First-principles data

compound  symmetry  theory  mean electron mass [electron masses]
BLiS$_4$Zn$_2$  Pnma, No. 62  r²SCAN  0.58